[r²SCAN] monoclinic praseodymium orthotantalate (PrTaO4) in P2_1/c: compression modulus = 150 GPa